{"formula": "C18H4Cl4N4S4", "sg": "P-1", "xc": "LDA", "remark": "doubtful: it includes the strain energy of another functional's geometry", "formation energy [eV atom⁻¹]": 0.03}